Computed values

Calculations on a Mo atom (bonded to 4 N, and to 3 Mo of the surface) of intact adsorbed Mo(NMe2)4 on clean (110) surface of molybdenum (coverage 0.89 per nm²) with r2SCAN+rVV10 (remark: partly dissociated, with a bond stretched by over 18%) yield a shortest Mo–N bond length of 1.99 Å, a largest bond length d(Mo–N) of 2.36 Å, a shortest bond length Mo-Mo (to the surface) of 2.58 Å, a longest bond length Mo-Mo (to the surface) of 2.98 Å and a z − z(top heavy atom of the adsorbate-free surface) of 2.2 Å.
Calculations on a Ga atom (with a share of the trapped electrons; neighbours O at 1.87, 1.89 and 1.91 Å; nearest metal In at 2.67 Å; 1.78 Å from the defect) at an O vacancy (charge 0; the missing O was bonded to 1 In and 2 Ga; nearest metals In at 1.7 Å, Ga at 1.8 Å, Ga at 2.8 Å, Ga at 3.1 Å and In at 3.3 Å) in amorphous indium-gallium oxide (1:2 In:Ga) with DFT (r2SCAN) (remark: not checked against measurements; a learned potential made the glass; includes a lasting rearrangement of the glass; with the core hole its sign may differ) yield a Ga 1s BE shift (initial state only) vs. mean Ga BE of the defect-free film of 0.10 eV and an initial-state Ga 1s core-level shift (CLS) from the same atom's binding energy in the pristine structure of 0.08 eV.
With HSE06 on r2SCAN geometries, we obtain for an O atom (bonded to 4 Zn; 3.46 Å from the defect) at interstitial H (charge -1; as a hydroxyl; nearest metals Zn at 2.5 Å, Zn at 2.6 Å, Zn at 2.6 Å, In at 2.7 Å and In at 2.7 Å) in amorphous In-Zn oxide (In:Zn = 1:2) (remark: such values missed their lab check; a learned potential made the glass; it may ionize in a larger cell; metals trap two of the electrons, and in HSE06 such forms are almost never as stable as charge +1; includes a lasting rearrangement of the glass) a ¹⁷O quadrupolar coupling constant C_Q of 3.24 MHz.
With LAK on r2SCAN geometries, we obtain for an O atom (bonded to 2 In and 2 Zn; 3.82 Å from the defect) at an O vacancy holding one H (charge -1; as H on metal; the missing O was bonded to 1 In and 3 Zn; nearest metals Zn at 1.5 Å, Zn at 1.9 Å, In at 2.2 Å, Zn at 2.7 Å and Zn at 2.9 Å) in amorphous indium-zinc oxide (1:3 In:Zn) (remark: such values missed their lab check; a learned potential made the glass; it may ionize in a larger cell; metals trap two of the electrons, and in HSE06 such forms are almost never as stable as charge +1) a ¹⁷O quadrupolar coupling constant C_Q of 1.35 MHz.
Calculations on an unsupported 8-cation-layer (101) slab cleaved from ferroelectric o-Hf0.5Zr0.5O2 (Pca21) (polar axis c, Hf and Zr in alternate planes, with 3 HCl taken up on each face per 37 Å² cell) with r2SCAN+rVV10 (remark: not checked against measurements; includes the effect of the field from its faces' net charge; the bare film is only metastable; it may have no barrier to the lower form; only metastable) yield an integral adsorption energy per HCl, starting from the uncovered film (negative for exothermic uptake) of -1.623 eV.
Calculations on (0001)-oriented wurtzite AlN between short-circuited titanium-terminated TiN(111) electrodes (8 cation planes thick, rock-salt TiN strained to fit the film, abrupt single-domain model, with 1 N added for each outermost cation at its top interface, at the top electrode) with PBEsol with a finer k-mesh on r2SCAN+rVV10 geometries (remark: the same calculation in r2SCAN+rVV10 missed its lab check; an electrode reconstructed; includes any change in the interface's bonding) yield a change in electron Schottky barrier height on polarization reversal (P away from minus toward the electrode) of 0.64 eV.
With DFT (LDA), we obtain for polar orthorhombic Hf0.5Zr0.5O2 (space group 29) with cation-site Sc at 12.5% and compensating O vacancies on 3.12% of the O sublattice (clamped to the polar phase's (001) plane at +2% biaxial strain, in its own lowest orientation, one quasi-random Hf14Zr14Sc4O62 cell) (remark: not checked against measurements) a shortest pseudocubic lattice parameter of 4.943 Å, a median of the three pseudocubic lattice parameters of 5.106 Å and a longest pseudocubic lattice parameter of 5.245 Å.
Calculations on SiMe2Cl2 adsorbed on bare monoclinic HfO2(-111) (coverage 0.76 per nm², intact) with ωB97M-V//r2SCAN+rVV10 (remark: not checked against measurements; at best metastable, as a reacted form is lower in r2SCAN+rVV10) yield an adsorption energy E_ads (negative = exothermic) of -0.97 eV.
Calculations on the splitting of surface-bound Si3H8 into adsorbed SiH3SiH2SiH2 and one hydrogen adatom on the silicon-terminated (10-12) face of TaSi2 precovered with 6.5 iodine atoms per square nanometer (1.53 nm² cell) with harmonic transition-state theory on r2SCAN+rVV10//rev-vdW-DF2 (remark: the same calculation in rev-vdW-DF2 missed its lab check on clean surfaces' barriers; the surface itself rearranges; an adsorbed state may be short-lived; it may split as it lands; the search may have missed a lower arrangement of the layer; the barrier may be far too high, as the top wasn't joined to the reactant; no saddle, as the path falls straight to the products; further bonds break past the saddle) yield a base-10 logarithm of the forward reaction rate constant in s⁻¹ at 200 °C of -8.9, a base-10 logarithm of the forward reaction rate constant in s⁻¹ at 300 °C of -5.5 and a base-10 logarithm of the forward reaction rate constant in s⁻¹ at 400 °C of -3.1.
Calculations on Al on Ga's site next to interstitial N in wurtzite GaN (P63mc) (charge +3, atom: Al with 5 N at 1.86 to 2.19 Å and 3 Ga at 2.68 Å, part of the defect) with PBEsol ΔSCF on r2SCAN geometries (remark: such values missed their lab check, which had only other elements) yield an Al 2p core-level shift with respect to Al_Ga in the 0 charge state of 1.58 eV.
Calculations on the H(i)-Vac(Ge) associate in rutile GeO2 (P4_2/mnm) (charge -3, Cs symmetry, local vibrational mode: the highest of 2, mainly a stretch of O-H) with HSE06 at r2SCAN's lattice yield a harmonic wavenumber of 3465 cm^-1.
With RPBE on r2SCAN geometries, we obtain for the point defect Si(Al) in trigonal Al3 Ni2 (P-3m1) (the lowest of the inequivalent sites, rich limits set by the pure elements or spontaneous vacancies, ignoring other compounds) (remark: not checked against measurements) a Si impurity formation energy in the Ni-rich limit, referenced to bulk Si of -0.88 eV and a Si impurity formation energy in the Al-rich limit, referenced to bulk Si of 0.12 eV.
With r2SCAN ΔSCF on HSE06 geometries, we obtain for a Si atom (bonded to 4 N at 1.66 to 1.87 Å; 1.8 Å from the defect's centre; 2.9 Å into the amorphous Si3N4 from the interface at the N face (000-1) of Al0.25Ga0.75N) at an N vacancy (charge +1; 2.3 Å into the amorphous Si3N4 from the interface at the N face (000-1) of Al0.25Ga0.75N) in a stack of Si3N4 on the polar faces of Al0.25Ga0.75N (remark: atoms' shifts narrowly missed their lab check; one small model of the interface; includes a wider rearrangement of the stack; a bond of the stack has broken; a lower structure may be missing; the frozen core made Si's shifts 12% too large in test molecules) a ΔE_B(Si 2p) referenced to the average line position inside the a-Si3N4 layer without the defect of 0.23 eV.
Calculations on an N atom (in C5H15N2Sn; bonded to 2 C and Sn, and to Zn of the surface) of the adsorbed product of the step O-H* + SnMe(NMe2)3 → O-SnMe(NMe2)2* + HNMe2 on hydroxylated wurtzite ZnO(0001), with 5.6 bridging OH per nm² (coverage 0.92 per nm²) with PBEsol ΔSCF on r2SCAN+rVV10 geometries (remark: not checked against measurements; the slab has an unscreened polarization field; the product may have lower forms) yield a core-level N 1s binding-energy shift (relative to N bonded to 2 C and Sn in gaseous SnMe(NMe2)3) of -1.80 eV.
With PBEsol on r2SCAN+rVV10 geometries, we obtain for an m-phase (P21/c) Hf0.5Zr0.5O2(001) capacitor with Pt(110) top and bottom electrodes shorted together (8 cation planes thick, ordered alloy, clamped to the polar phase's lattice, twofold axis a along the polar phase's long axis, fcc Pt strained to fit the film, abrupt single-domain model) (remark: the same calculation in HSE06 missed its lab check; the electrode is strained by up to 5.7%; an electrode reconstructed) a mean of the top- and bottom-electrode barrier heights for electrons of 1.67 eV and a hole barrier height averaged over both interfaces of 2.12 eV.
With LAK on r2SCAN geometries, we obtain for an O atom (bonded to 2 In and 2 Zn; 3.72 Å from the defect) at an O vacancy with one H 2.0 Å away (charge -1; as H on metal; the missing O was bonded to 3 In and 1 Zn; the metals nearest to the vacant site are Zn at 1.5 Å, In at 2.0 Å, In at 2.3 Å, In at 2.8 Å and In at 3.0 Å) in amorphous indium-zinc oxide (1:1 In:Zn) (remark: such values missed their lab check; a learned potential made the glass; it may ionize in a larger cell; metals trap two of the electrons, and in HSE06 such forms are almost never as stable as charge +1; the sign means little, as η is near 1) a ¹⁷O quadrupolar coupling constant C_Q of -1.46 MHz.
Calculations on an extra Mo atom in organosilicate glass (SiCOH) with CH2 as a quarter of its bridges (charge 0, mean over cells) with DD-PBE0 on r2SCAN geometries (remark: not checked against measurements; the glass is a bond-switching model; an electronic state is unsure; a lower path may be missing) yield a ΔE‡ for 10 Å migration from the lowest-energy site of 2.53 eV.
With DFT (r2SCAN), we obtain for the point defect Fe(B) in monoclinic Al7 B1 N8 (Cm) (an ordered alloy) (remark: this charge state isn't settled) a net atomic charge of Fe from Bader analysis, defect charge state -2 of 0.72 e.
With PBEsol on r2SCAN geometries, we obtain for Na impurity in trigonal N1 Ta2 (P-31m) (rich limits set by the pure elements or spontaneous vacancies, ignoring other compounds) (remark: the same calculation in r2SCAN missed its lab check) a Q (V_Ta mechanism, equilibrium, Ta-rich, from the most stable site) of 6.58 eV and an equilibrium activation energy Q for diffusion via Ta vacancies in the N-rich limit, measured from its lowest-energy site of 4.99 eV.
With hybrid DFT (HSE06), we obtain for the F(i)-Be(Si) associate in 4H-SiC (4H polytype, charge 0, spin 1/2, on the hexagonal site of Si, about Cs symmetry, nucleus: Si with 4 C at 1.84 to 1.89 Å, 1.84 Å from the atom with the most spin) an integrated spin magnetization in the atom's Voronoi volume of 0.010 electrons, a s-orbital spin population in the atom's PAW sphere of -0.003 electrons, an integrated p spin density inside the atomic PAW sphere of -0.007 electrons and a d contribution to the site's PAW-sphere spin magnetisation of 0.013 electrons.
With HSE06 ΔSCF on r2SCAN+rVV10 geometries, we obtain for an N atom (in H3N2; bonded to H and N, and to Ga of the surface) of the adsorbed product of the step N2H4 → NHNH2* + H* (N2H4 dissociates at a bond to H) on clean GaAs(110) surface (coverage 0.74 per nm²) (remark: its lab check passed, but had no case like this; the product may have lower forms) an E_B(N 1s) (adsorbate-free surface E_vac = 0, calibrated to one experimental line) of 403.30 eV.
With r2SCAN+rVV10, we obtain for perovskite-phase SrTiO3 with Ca occupying 1 of the Sr sites and Zr occupying 1 of the Ti sites in 8 formula units (one quasi-random cell, stress-free, space group P1, pseudocubic axes a ≤ b ≤ c) (remark: not checked against measurements; the perovskite cell's tilts and polarity may come from its cation order; the cell is polar, so this may be a frozen ferroelectric's response; omits the quantum motion that keeps real SrTiO3 non-polar; includes local shifts around the defects) an ionic contribution to the polarization based on formal charges of 16.1 μC/cm2.
Calculations on a surface Ti atom (bonded to 5 O, and to Cl of the adsorbate; 1.6 Å below the adsorbate-free surface's top heavy atom) beside intact adsorbed MoO2Cl2 on hydroxyl-covered anatase TiO2(001) with a terminal OH density of 4.7 × 10¹⁴ cm⁻² (coverage 0.78 per nm²) with r2SCAN ΔSCF on r2SCAN+rVV10 geometries (remark: its lab check passed, but had no case like this; the real surface's full reconstruction is left out; its calibration, in a metal, may not carry over; less sure for a transition metal in a compound) yield an E_B(Ti 2p3/2) (adsorbate-free surface E_vac = 0, calibrated to one experimental line) of 463.44 eV.
With HSE06 ΔSCF on r2SCAN geometries, we obtain for the Zn(Ga)-Ti(Ga) associate in monoclinic Ga2O3 (charge 0, on the Ga site with 6 O at 1.94 to 2.07 Å, atom: Zn with 6 O at 1.98 to 2.26 Å, part of the defect) (remark: such values missed their lab check, which had only other elements) a Zn 2p core-level shift with respect to Zn_Ga in the -1 charge state of 0.64 eV.
Calculations on the point defect P(Al) in alpha-Al2O3 (R-3c) (charge -4, C1 symmetry) with RPBE at r2SCAN's lattice yield a shortest P–O bond length at the defect of 1.837 Å.
With r2SCAN+rVV10, we obtain for the band of the antisymmetric C-H stretch of CH3 bonded to Si (5 modes per cell) at the reacting site after the step O-H* + HfCl4 → O-HfCl3* + HCl on α-cristobalite SiO2(101) with 2.4 trimethylsilyl-capped oxygen atoms and 2.4 OH groups per nm² (1.6 nm² cell) (remark: such values missed their lab check in r2SCAN+rVV10; one of several forms of this termination; the product may have lower forms) a lowest harmonic frequency in the band of 3095 cm^-1 and a highest harmonic frequency in the band of 3132 cm^-1.
Calculations on a Si atom (bonded to 1 O at 1.66 Å, 2 Si at 2.36 to 2.61 Å and 1 Ge at 2.40 Å; 1.4 Å from the defect's centre; 0.8 Å into the Si0.5Ge0.5 from the interface) at an O vacancy (charge 0; 0.4 Å into the Si0.5Ge0.5 from the interface) in a stack of SiO2/Si0.5Ge0.5(001) stack with the Si0.5Ge0.5 coherently strained to silicon with HSE06 ΔSCF (remark: atoms' shifts narrowly missed their lab check; one small model of the interface; the alloy is an ordered stand-in; the frozen core made Si's shifts 12% too large in test molecules) yield a Si 2p BE shift (reference: mean line position inside defect-free Si0.5Ge0.5) of 1.16 eV.
Calculations on the point defect C(O) in bixbyite In2O3 (net spin 1 μB at charge +5 and 0 μB at charge +4, in a metastable form at charge +4) with DD-r2SCAN (remark: it has rearranged away from the named sites; one charge is never the lowest (negative U); the same atoms are lower as another defect; an unsure charge correction) yield a mass-weighted lattice relaxation ΔQ between the +5 and +4 charge states of 4.15 amu^½ Å and a maximum atomic displacement between charge states +5 and +4 of 0.29 Å.
With TASK, we obtain for a •N≡Ga3 dangling bond with an added F, near the interface of HfO2 on GaN(0001) (1.2 Å into the GaN from interface 2, the N face, (000-1), of GaN against HfO2) (remark: one site in one model; one charge is only metastable; a lower structure may be missing; the passivant also bonds to other atoms; the passivant doesn't stay bonded at the defect; the defect moves or rebonds away from this site; the same calculation in HSE06 missed its lab check) a thermodynamic charge transition level ε(0/-1) referenced to the GaN valence band maximum of -0.33 eV.
Calculations on an O atom (bonded to 3 Ga at 1.82 to 2.12 Å) in amorphous gallium-zinc oxide (5:1 Ga:Zn) (defect-free, quenched sample 5) with HSE06 on r2SCAN geometries (remark: such values missed their lab check; a learned potential made the glass) yield a ¹⁷O quadrupolar coupling constant C_Q of 5.50 MHz.
With r2SCAN+rVV10, we obtain for GaS, 4 layers, AbbA CaaC AccA CbbC stacking order (sites lettered from the bottom, anions in capitals) (remark: not checked against measurements) an interlayer binding energy per unit area per interface of 15.58 meV/Å^2, a change in electrostatic potential from the bottom vacuum to the top vacuum of 0.0 mV and an out-of-plane 2D polarisation (positive upwards) of 0.000 pC/m.
Calculations on O vacancy with added N near the amorphous Al2O3/amorphous InGaZnO4 interface (5.1 Å into the amorphous Al2O3 from interface 2) with hybrid DFT (HSE06) (remark: one site in one model; the defect moves or rebonds away from this site) yield a net spin moment, q = +5 of 0.00 μB, a d(N–O), shortest bond of the N atom, q = +5 of 1.169 Å and a partial charge of the nitrogen atom from intrinsic atomic orbitals, charge state +5 of 0.35 e.